{"compound": "bare Au(111) facet", "system": "reaction WCl5 → WCl4* + Cl* (dissociative adsorption), 1.16 nm² supercell", "method": "r2SCAN+rVV10", "remark": "not checked against measurements", "ΔE_ads before reaction (negative if bound) [eV]": -1.23, "overall reaction energy, from the separated reactants to the product [eV]": -0.99, "energy of reaction from isolated reactants to product, at the best site identified [eV]": -1.04}
{"compound": "bare (1-102) surface of α-Al2O3", "system": "etch step *AlBr + HBr(g) → *AlBr-Br + H (on 1 O), where Br is shared with Al (HBr splitting its H-Br bond; once the site has reacted with 1 HBr), cell area 1.22 nm²", "method": "rev-vdW-DF2//r2SCAN+rVV10", "remark": "not checked against measurements", "energy of adsorption before reaction (negative = favourable) [eV]": -0.62, "energy of the product state with respect to the non-interacting reactants [eV]": -0.50}